Computed values

strontium stannate in Imma, no. 74, (100) plane strained biaxially by +2% / HSE06 hybrid DFT / lattice constant a: 5.645 angstrom / b: 8.212 angstrom / length of lattice vector c: 5.871 angstrom / crystallographic density D_x: 6.207 g/cm^3 / nearest-neighbor distance averaged over all atoms: 2.168 angstrom / shortest center-to-vertex distance in the O coordination polyhedron: 2.062 angstrom; vs experiment: unstrained SrSnO3 (orthorhombic, Pnma): density = 6.56 g/cm³ (powder, X-ray density)
Ag2ZnSiS4 in Pc, +1.5% uniaxial strain along [010] / HSE06 hybrid DFT / lattice constant a: 6.419 angstrom / b: 6.699 angstrom / length of lattice vector c: 10.14 angstrom / crystallographic density D_x: 4.280 g/cm^3 / nearest-neighbor distance averaged over all atoms: 2.264 angstrom / shortest center-to-vertex distance in the Si coordination polyhedron: 2.128 angstrom; vs experiment: unstrained Ag2ZnSiS4 (monoclinic, Pc): density = 4.366 g/cm³ (calculated from X-ray cell)
CdPb₄Te₅ in C2/m, no. 12, at p = 1.5 GPa / HSE06 hybrid DFT / lattice constant a: 14.89 angstrom / b: 4.497 angstrom / length of lattice vector c: 11.00 angstrom / crystallographic density D_x: 8.159 g/cm^3 / nearest-neighbor distance averaged over all atoms: 3.127 angstrom / shortest center-to-vertex distance in the Cd coordination polyhedron: 3.045 angstrom
Ni₇Pt in P-6m2, no. 187, (0001) plane strained biaxially by +2.4% / r2SCAN meta-GGA / lattice constant a: 5.138 angstrom / length of lattice vector c: 4.048 angstrom / crystallographic density D_x: 10.87 g/cm^3 / nearest-neighbor distance averaged over all atoms: 2.500 angstrom / shortest center-to-vertex distance in the Pt coordination polyhedron: 2.537 angstrom / largest Pt–ligand distance in the first coordination shell: 2.569 angstrom
Al₅Y₄Zn in Amm2, no. 38, under uniaxial strain of +1% in the [100] direction / r2SCAN meta-GGA / lattice constant a: 4.518 angstrom / b: 3.651 angstrom / length of lattice vector c: 27.15 angstrom / crystallographic density D_x: 4.122 g/cm^3 / nearest-neighbor distance averaged over all atoms: 2.807 angstrom / shortest center-to-vertex distance in the Al coordination polyhedron: 2.538 angstrom
Cd₅HgS₃Se₂Te in Cm, no. 8, (001) plane strained biaxially by -0.8% / HSE06 hybrid DFT / lattice constant a: 15.80 angstrom / b: 4.281 angstrom / length of lattice vector c: 10.34 angstrom / crystallographic density D_x: 5.635 g/cm^3 / nearest-neighbor distance averaged over all atoms: 2.593 angstrom / shortest center-to-vertex distance in the Hg coordination polyhedron: 2.574 angstrom
MoS₆W₂, 2D slab / r2SCAN meta-GGA / lattice constant a: 5.515 angstrom / nearest-neighbor distance averaged over all atoms: 2.408 angstrom / thickness d from the bottommost to the topmost atom: 3.113 angstrom
MnSb₂Sr in P4/nmm, no. 129 / r2SCAN meta-GGA / lattice constant a: 4.412 angstrom / length of lattice vector c: 11.69 angstrom / crystallographic density D_x: 5.638 g/cm^3 / nearest-neighbor distance averaged over all atoms: 3.019 angstrom
AuC₄Nb₈Sn₃ in Imm2, no. 44, at p = 1.5 GPa / r2SCAN meta-GGA / lattice constant a: 3.213 angstrom / b: 27.87 angstrom / length of lattice vector c: 5.551 angstrom / crystallographic density D_x: 8.982 g/cm^3 / nearest-neighbor distance averaged over all atoms: 2.374 angstrom / shortest center-to-vertex distance in the C coordination polyhedron: 2.167 angstrom
CaCoGe₂Ni in I-4m2, no. 119, (001) plane strained biaxially by -2% / GGA-PBEsol / lattice constant a: 3.884 angstrom / length of lattice vector c: 10.34 angstrom / crystallographic density D_x: 6.452 g/cm^3 / nearest-neighbor distance averaged over all atoms: 2.464 angstrom / shortest center-to-vertex distance in the Ca coordination polyhedron: 3.047 angstrom / largest Ca–ligand distance in the first coordination shell: 3.232 angstrom
sodium manganese dioxide in P2/c, no. 13, under uniaxial strain of -0.75% in the [001] direction / GGA-PBEsol / lattice constant a: 2.832 angstrom / b: 6.300 angstrom / length of lattice vector c: 5.498 angstrom / crystallographic density D_x: 4.311 g/cm^3 / nearest-neighbor distance averaged over all atoms: 2.014 angstrom / shortest center-to-vertex distance in the Mn coordination polyhedron: 1.904 angstrom; vs experiment: unstrained NaMnO2 (β, Pmmn): density = 4.2 g/cm³
La₄O₈Pt in Cmmm, no. 65, at p = 3 GPa / HSE06 hybrid DFT / lattice constant a: 5.460 angstrom / b: 12.55 angstrom / length of lattice vector c: 5.338 angstrom / crystallographic density D_x: 7.979 g/cm^3 / nearest-neighbor distance averaged over all atoms: 2.122 angstrom / shortest center-to-vertex distance in the O coordination polyhedron: 1.954 angstrom
Al₂LaPt₂ in P4/nmm, no. 129 / GGA-PBEsol / lattice constant a: 4.316 angstrom / length of lattice vector c: 10.25 angstrom / crystallographic density D_x: 10.14 g/cm^3 / nearest-neighbor distance averaged over all atoms: 2.662 angstrom
Mg4Zn3O7 in R-3m, at 4 GPa / r2SCAN meta-GGA / lattice constant a: 2.972 angstrom / length of lattice vector c: 50.91 angstrom / crystallographic density D_x: 5.186 g/cm^3 / nearest-neighbor distance averaged over all atoms: 2.091 angstrom / shortest center-to-vertex distance in the O coordination polyhedron: 2.077 angstrom / largest O–ligand distance in the first coordination shell: 2.125 angstrom
titanium diselenide in P6₃mc, no. 186, (0001) plane strained biaxially by +1.6% / r2SCAN+D3(BJ) / lattice constant a: 3.593 angstrom / length of lattice vector c: 12.17 angstrom / crystallographic density D_x: 5.024 g/cm^3 / nearest-neighbor distance averaged over all atoms: 2.559 angstrom / shortest center-to-vertex distance in the Ti coordination polyhedron: 2.557 angstrom / largest Ti–ligand distance in the first coordination shell: 2.562 angstrom; vs experiment: unstrained TiSe2 (hexagonal, P-3m1): density = 5.26 g/cm³
C₁₄H₁₈Ag₂Cl₄N₂ in C2/m, no. 12, (001) plane strained biaxially by -1.5% / HSE06+D3 / lattice constant a: 17.48 angstrom / b: 6.700 angstrom / length of lattice vector c: 8.195 angstrom / crystallographic density D_x: 2.101 g/cm^3 / nearest-neighbor distance averaged over all atoms: 1.302 angstrom / shortest center-to-vertex distance in the N coordination polyhedron: 1.345 angstrom